DFT results

Calculations on IrYZn in No. 157 with HISS yield a D(E) averaged from about 0.4 eV below to about 0.4 eV above E_F of 0.368 states/eV per atom.